{"formula": "WS2:Nb ([Nb] = 10^19.6 cm⁻³, growth temperature 600 °C, anion share 0)", "xc": "HSE06 defect energies with mass action", "remark": "an upper limit", "common logarithm of the compensating charge per cubic centimetre": 12}